{"formula": "Mg8Ir2Bi3", "sg": "Cmmm", "xc": "r2SCAN", "interband contribution to ε2 at 3 eV": 11, "interband contribution to ε2 at 5 eV": 7.5}
{"formula": "double perovskite Sr2AlSbO6", "xc": "r2SCAN", "Vzz(Sr) [×10²¹ V/m²]": 0.00, "Vzz(Al) [×10²¹ V/m²]": 0.00, "Vzz(Sb) [×10²¹ V/m²]": 0.00, "Vzz(O) [×10²¹ V/m²]": 9.32, "quadrupole asymmetry parameter for oxygen": 0.00, "absolute value of eQV_zz/h at the oxygen nucleus [MHz]": 5.77}
{"formula": "Na2Ag2CuCl6", "sg": "C2/m", "xc": "r2SCAN", "electron DOS mass mde [m0]": 7.3, "conduction band effective density of states Nc at 300 K [per cm³]": 5e+20, "splitting between the lowest CB and the next like-spin CB [eV]": 2.80, "mh* [m0]": 2.3, "valence-band density-of-states effective mass [m0]": 4.2, "Nv at 300 K [per cm³]": 2.2e+20}
{"formula": "HfTi4Mn5", "sg": "P4/mmm", "xc": "r2SCAN", "real dielectric function ε1(633 nm)": 1.3, "absorptive part ε2 of the complex permittivity for 633 nm light": 12}
{"formula": "Pt4AlSi", "sg": "P4/mmm", "xc": "r2SCAN", "DOS at EF with SOC [per eV per atom]": 0.14, "cohesive energy with SOC [eV per atom]": 5.63}
{"formula": "Cs3Sb2(NO3)3F6", "sg": "C2/c", "xc": "r2SCAN", "hole effective mass at 4 degrees from the crystallographic c direction [m0]": 2.5, "mh at 4° to the (100) plane normal [m0]": 29}
{"formula": "Nb4Re", "sg": "R-3m", "xc": "r2SCAN", "unscreened Drude plasma energy [eV]": 6.27, "lowest of the three principal unscreened plasma energies [eV]": 5.81, "energy of the lowest plasmon mode [eV]": 11.99, "localized surface plasmon resonance quality factor −ε1/ε2 at 633 nm": 0.16, "solar energy absorption of an opaque layer [%]": 33, "luminous transmittance T_lum for a 10 nm thin film [%]": 17}
{"formula": "Mg4ZrPt5", "sg": "P4/mmm", "xc": "r2SCAN", "nearest-neighbour Mg–Pt distance [angstrom]": 2.72, "nearest-neighbour Zr–Pt distance [angstrom]": 2.87}
{"formula": "MgSnGeO5", "sg": "C2/c", "xc": "r2SCAN shifted to the HSE06 gap", "direct absorption onset at α = 1 μm⁻¹ [eV]": 4.35, "calculated E_onset − Eg [eV]": 0.38, "direct absorption onset at α = 10 μm⁻¹ [eV]": 5.42, "absorption coefficient at 589 nm from direct transitions [per μm]": 0.00, "η_max of an ideal 0.5 μm thick solar cell (direct transitions only) [%]": 0.0}
{"formula": "K2NiP2O6", "sg": "R-3m", "xc": "HSE06", "calculated energy band gap [eV]": 4.99}
{"formula": "C26H28Cl2CuN4O8", "sg": "P-1", "xc": "r2SCAN+rVV10", "avg. spin mag. moment per Cu (own + induced) [μB]": 1}
{"formula": "TlRuBr6", "sg": "C2/m", "xc": "r2SCAN+rVV10", "magnitude of the spin contribution to the ruthenium magnetic moment in the presence of SOC [μB]": 0.73}
{"formula": "Mn3Sn2Ge", "sg": "P6/mmm", "xc": "r2SCAN", "modulus of elasticity in shear [GPa]": 65.0, "Young's modulus [GPa]": 159, "ν": 0.22, "ρ_calc [g/cm3]": 7.29, "inverse volume compressibility [GPa]": 93.0, "universal anisotropy index A^U": 0.20}
{"formula": "Ca2AlMoO6", "sg": "P2_1/c", "xc": "r2SCAN+U", "absolute value of eQV_zz/h at the aluminum nucleus [MHz]": 5.43, "highest ν_NQR(Al) [MHz]": 1.61, "Vzz(Mo) [×10²¹ V/m²]": 8.09, "quadrupole asymmetry parameter for molybdenum": 0.20, "absolute value of eQV_zz/h at the molybdenum nucleus [MHz]": 4.31, "highest ν_NQR(Mo) [MHz]": 1.28}
{"formula": "LiHgOCl", "sg": "Pmma", "xc": "HSE06", "calculated minimum direct band gap [eV]": 3.15, "calculated band gap with SOC [eV]": 3.11, "calculated direct gap Eg,dir with spin-orbit coupling included [eV]": 3.11}
{"formula": "Sc4Pd2ZnGa", "sg": "R-3m", "xc": "r2SCAN", "volume [A^3/atom]": 18.3}